Computed values

1. AlN, Pd replacing Al, charge +2, spin 1/2, about Cs symmetry, nucleus: Al with 4 N at 1.86 to 1.94 Å, 3.14 Å from the atom with the most spin, mean of 4 alike: PBEsol on HSE06 geometries quadrupole coupling eQVzz/h of ²⁷Al 7.19 MHz, net spin on the atom (in its Voronoi cell) 0.001 electrons
2. α-Al2O3 (space group R-3c), Ca on Al's site, charge +1, spin 1, about C1 symmetry, nucleus: Al with 6 O at 1.80 to 2.16 Å, 2.16 Å from the atom with the most spin: HSE06 hybrid DFT quadrupole coupling eQVzz/h of ²⁷Al -6.46 MHz, field-gradient asymmetry η 0.76, net spin on the atom (in its Voronoi cell) -0.007 electrons, net s spin on the atom (in its PAW sphere) -0.003 electrons, net p spin on the atom (in its PAW sphere) -0.004 electrons, net d spin on the atom (in its PAW sphere) -0.001 electrons
3. HfZrO4 (space group No. 7), W replacing Hf neighboring Al replacing Zr, polar orthorhombic phase, Hf and Zr in alternate (001) planes, charge -2, spin 3/2, about C1 symmetry, nucleus: Al with 6 O at 1.87 to 2.08 Å, part of the defect, 3.62 Å from the atom with the most spin: r2SCAN on HSE06 geometries quadrupole coupling eQVzz/h of ²⁷Al -3.54 MHz, net spin on the atom (in its Voronoi cell) 0.010 electrons
4. 4H-SiC (space group No. 186), Al replacing Si neighboring Al replacing Si, 4H polytype, charge 0, spin 1, on the quasi-cubic site of Si and the quasi-cubic site of Si, about Cs symmetry, nucleus: Al with 4 C at 1.96 to 2.00 Å, part of the defect, 1.99 Å from the atom with the most spin, mean of 2 alike: DD-PBE0 on HSE06 geometries (remark: the ground state is unsure; probably depends on the cell's size) quadrupole coupling eQVzz/h of ²⁷Al 4.56 MHz, net spin on the atom (in its Voronoi cell) 0.029 electrons
5. polar orthorhombic HfO2 (space group No. 29), N replacing O neighboring Al replacing Hf, charge +3, spin 1/2, on the O site with 3 Hf at a mean 2.10 Å, about C1 symmetry, nucleus: Al with 4 O at 1.79 to 1.89 Å, 1 N at 1.95 Å and 2 Hf at 2.89 to 2.91 Å, part of the defect, 1.95 Å from the atom with the most spin: DD-PBE0 on HSE06 geometries (remark: the electron may be partly the host's own) quadrupole coupling eQVzz/h of ²⁷Al 13.0 MHz, net spin on the atom (in its Voronoi cell) 0.017 electrons
6. quartz-type GeO2, F replacing O neighboring Al replacing Ge, charge -1, spin 1/2, about C1 symmetry, nucleus: Al with 3 O at 1.72 to 1.74 Å and 1 F at 1.73 Å, part of the defect, 3.28 Å from the atom with the most spin: HSE06 hybrid DFT (remark: this charge is never the stable one) quadrupole coupling eQVzz/h of ²⁷Al 6.35 MHz, field-gradient asymmetry η 0.44, net spin on the atom (in its Voronoi cell) 0.003 electrons, net p spin on the atom (in its PAW sphere) -0.001 electrons, net d spin on the atom (in its PAW sphere) -0.001 electrons